DFT results

Task: estimate the DFT (r2SCAN) result for Os$_{4}$SiGe$_{3}$ [R3].
Answer: mean atomic volume 14 Å^3/atom

Task: estimate the hybrid DFT (HSE06) result for a neutral lanthanum vacancy in YLaP$_{2}$ [R$\bar{3}$m] (simulation box of 28 atoms).
Answer: electronic density of states near the Fermi level (within about 0.4 eV) 0.337 states/eV per atom

Task: estimate the OFR2 result for HfLaAs$_{2}$ [R$\bar{3}$m].
Answer: calculated VBM–CBM gap 0.0 eV

Task: estimate the vdW-DF3-opt2 result for a neutral titanium vacancy in Pd$_{4}$Ti$_{3}$ [R$\bar{3}$] (in the palladium-rich limit, using a cell of 28 atoms) (remark: doubtful: it includes the strain energy of another functional's geometry).
Answer: defect formation enthalpy ΔH$_{f}$ 0.3 eV

Task: estimate the DFT (r2SCAN) result for a neutral germanium vacancy (site 1 of 2) in Y$_{6}$Ge$_{3}$Se$_{2}$Te [C2/m] (simulation box of 36 atoms).
Answer: electronic density of states near the Fermi level (within about 0.4 eV) 0.199 states/eV per atom

Q: What does DFT (r2SCAN) give for P substituting for Se (site 1 of 2) in Ag2Ga2Se3Te [C2] (1 in 12)?
A: The substitution energy E$_{sub}$ is 1.4 eV.

Task: estimate the SevenNet-0 (machine-learned potential) result for a neutral iron-on-boron antisite defect in CuAl2-type Fe$_{2}$B (in the iron-rich limit, using a cell of 24 atoms).
Answer: defect formation enthalpy ΔH$_{f}$ 0.7 eV

Task: estimate the AM05 result for Au5Cu3 [P4/mmm] (remark: doubtful: it includes the strain energy of another functional's geometry).
Answer: ΔE$_{f}$ 0.0 eV atom⁻¹

Task: estimate the EAM (force field) result for Pt3Ni2Au [P4/mmm].
Answer: softest optical mode frequency at q = 0 (negative if unstable) 52.36 cm⁻¹

Task: estimate the SCAN+rVV10 result for Al$_{2}$Cu$_{2}$Pd$_{2}$TiHf [P$\bar{4}$m2].
Answer: calculated VBM–CBM gap 0.0 eV

Task: estimate the DFT (PBEsol) result for the (010) surface of Ga6PAs5 [Cm] (6.0 Å film).
Answer: calculated direct gap E$_{g}$,dir 0.591 eV

Q: What does PBEsol+D3(BJ) give for Rb2CaZn2Se4 [C2/m] (remark: doubtful: it includes the strain energy of another functional's geometry)?
A: The ΔE$_{f}$ is -1.2 eV atom⁻¹.